Computed values

[G0W0 with the Bethe-Salpeter equation (from r²SCAN)] 1:2 ordered perovskite barium magnesium tantalate (remark: estimated for the indirect exciton, with the direct one at 4.91 eV): calculated G0W0+BSE optical gap = 4.66 eV